Simulation summary

## two-atom system of uncharged Rb and Pb in free space, lowest state found, E_int/Vnn, with Vnn the nuclear repulsion energy
scalar-relativistic r2SCAN results
remark: not checked against measurements
Coulomb screening factor for atoms 0.8 Å apart: 0.0129
Coulomb screening factor for atoms 0.9 Å apart: 0.00902
Coulomb screening factor for atoms 1 Å apart: 0.00640

## OH-terminated amorphous SiO2 (4.1 OH nm⁻²), band of the bend of SiH bonded to Cl and two O (2 modes per cell) at the reacting site after the step O-SiHCl2* + H2O → O-SiHCl(OH)* + HCl (earlier: SiHCl3 binds at O-H and loses Cl as HCl), A_cell = 1.5 nm²
PBEsol results
remark: such values missed their lab check in r2SCAN+rVV10; one small patch, and a learned potential made the glass; the product may have lower forms
intensity-weighted average harmonic wavenumber: 800 cm-1

## cubic platinum dialuminide (PtAl2) [Fm-3m], O trapped at a vacancy of Pt, O coordination: 3 Al, incl. E_f(V_Pt) vs. elemental Pt, O source: H2O, H2 released
PBEsol on rescaled r2SCAN geometries results
remark: not checked against measurements
dissolution energy neglecting zero-point vibrations: 2.35 eV
ΔE_sol (with r2SCAN ZPE correction): 2.12 eV

## two-atom system of uncharged N and Mo in free space, ΔE = E_pair − ΣE_atom, lowest electronic state identified
scalar-relativistic r2SCAN results
remark: not checked against measurements
V(r = 1 Å): 31.74 eV
V(r = 1.1 Å): 15.24 eV
V(r = 1.2 Å): 5.637 eV
V(r = 1.3 Å): 0.061 eV
V(r = 1.4 Å): -3.035 eV
V(r = 1.5 Å): -4.550 eV